Calculated properties

When an O dangling bond (backed by one Si) near the interface of SiO2 on Si(110) (5.8 Å from interface 1 on the amorphous SiO2 side, E_F at the valence-band top of Si, relative to molecular H2) is calculated with hybrid DFT (HSE06) (remark: one site in one model; not checked against measurements), the formation energy from the H-passivated site (charge 0) is 3.21 eV and the formation energy from the H-passivated site (charge -1) is 2.80 eV.